Calculated properties

According to r2SCAN, GaY<sub>3</sub>Si in Cmmm has a Si 3p electron count per atom (filled states) of 3.1 and a normalized first moment of the occupied Si 3p projected density of states about E<sub>F</sub> of -2.57 eV. At the r2SCAN+U shifted to the HSE06 gap level, GaFeSr<sub>2</sub>O<sub>5</sub> in Cmc2<sub>1</sub> shows a photon energy at which the direct absorption coefficient reaches 1 μm⁻¹ of 3.72 eV, a calculated absorption onset energy minus bandgap of 0.10 eV, a photon energy at which the direct absorption coefficient reaches 10 μm⁻¹ of 3.97 eV, a direct absorption coefficient at 589 nm of 0.00 per μm and an ideal solar conversion efficiency of a 0.5 micron thick PV cell without phonon-assisted absorption of 0.6 %. At the r2SCAN level, AuLa<sub>2</sub>Ge<sub>3</sub> in Fmmm shows a lightness (L*) of 74, a CIELAB a* (+ red, − green) of 2, a b* of 3 and a CIELAB chroma C* of 4. According to r2SCAN, TaV in P63/mmc has an elastic constant C<sub>11</sub> of 304 GPa, an elastic constant C<sub>12</sub> of 172 GPa, an elastic constant C<sub>13</sub> of 151 GPa, an elastic constant C<sub>33</sub> of 328 GPa and an elastic constant C<sub>44</sub> of 56.6 GPa.